DFT results

[HSE06 hybrid DFT] AsP, sheet (remark: doubtful): conduction band minimum below the vacuum level = 4.02 eV
[DFT (PBEsol)] Al1 C1 Nb1 Zr1 (P-6m2): calculated electronic band gap = 0.00 eV
[optB86b-vdW] Se4 Ta1 W1 (Pmma), free-standing 2D crystal, 1 layer: workfunction = 5.48 eV
[r2SCAN meta-GGA] NiNb2S6 (C2/m), neutral Nb interstitial, 27-atom cell, from the pure elements (remark: doubtful: it includes the strain energy of another functional's geometry): ΔE_f = -1.00 eV
[PET-OMat-S (machine-learned potential)] Mg5ZnN4 (Pmmn), S substituting for N (6-fold site), 1 in 16: substitutional energy = -0.28 eV
[DFT (PBEsol)] B1 AmP, (001) surface, 16.8 Å film: near-E_F spin polarization = 99.34 %, maximum spin magnetic moment on a single atom = 5.839 μ_B
[r2SCAN meta-GGA] AuCu5Sn3Bi3 (P3m1), Fe substituting for Cu (site 1 of 5), 1 in 15: a-axis length = 4.300 Å, lattice parameter c = 15.56 Å, average nearest-neighbor distance at the 8-coordinate dopant site = 2.717 Å, ΔV/V (per-atom volumes) = 0.120 %
[HISS+SOC] I2 S1 Sb2 Se1 (Pm), free-standing 2D crystal, 1 layer (remark: doubtful): ionisation energy = 6.37 eV